First-principles data

With r2SCAN+rVV10, we obtain for a 5-atom Ti cluster on bare MgO(100) (lowest flat-lying form) a shortest Ti-Ti bond length in the cluster of 2.42 Å, a shortest distance to a surface O atom of 1.97 Å, a q$_{B}$(cluster) of 0.15 e, a μ$_{spin}$(cluster), Hirshfeld of 3.6 μ_B and a cluster adhesion energy referenced to the unrelaxed gas-phase cluster in its supported shape (positive means bound) of 6.10 eV.
With r2SCAN+rVV10, we obtain for a 5-atom Ti cluster on bare TaC(100) (lowest flat-lying form) a shortest Ti-Ti bond length in the cluster of 2.79 Å, a shortest distance to a surface C atom of 1.98 Å, a q$_{B}$(cluster) of 3.09 e, a μ$_{spin}$(cluster), Hirshfeld of 5.5 μ_B and a cluster adhesion energy referenced to the unrelaxed gas-phase cluster in its supported shape (positive means bound) of 15.90 eV.
Calculations on Ti3/Ti(0001) (lowest-energy structure lying parallel to the surface) with PBEsol (remark: the program warned about an electronic state; the slab's magnetism may be an artefact) yield a shortest Ti-Ti bond length in the cluster of 2.74 Å, a shortest distance to a surface Ti atom of 2.57 Å, a μ$_{spin}$(cluster), Hirshfeld of 0.0 μ_B and a cluster adhesion energy referenced to the unrelaxed gas-phase cluster in its supported shape (positive means bound) of 11.23 eV.
Calculations on Ti6 cluster adsorbed on clean alpha-Al$_{2}$O$_{3}$(0001) (most stable three-dimensional or standing geometry) with r2SCAN+rVV10 (remark: the program warned about an electronic state) yield a shortest Ti-Ti bond length in the cluster of 2.59 Å, a shortest distance to a surface O atom of 2.11 Å, a μ$_{spin}$(cluster), Hirshfeld of 3.3 μ_B and a cluster adhesion energy referenced to the unrelaxed gas-phase cluster in its supported shape (positive means bound) of 14.74 eV.